The etch step (*O)SiF3 + HF(g) → *OH + SiF4(g) (HF breaking the last Si-O back bond, with a neighbouring group of the surface as the proton's relay; once the site has reacted with 2 HF; the site also has a dative bond to *NH2) on amorphous Si2N2O with 1.7 NH2, 3.4 OH and 3.4 NH per nm² (at the Si that starts bonded to F at 1.64, F at 1.64, F at 1.67, N at 1.74 and O at 1.77 Å, whose 1.77 Å bond breaks, 1.18 nm² cell) was studied in r2SCAN+rVV10 (remark: its edge-sharing tetrahedra may be unusually reactive; one patch of a glass that a learned potential made; one site of one small amorphous model; other bonds change too; the reference surface relaxed to a lower form; the surface is metastable, as it has a lower form), where its length of the new nitrogen–hydrogen bond in the reaction product equals 1.02 Å and its length of the new oxygen–hydrogen bond in the reaction product equals 1.00 Å.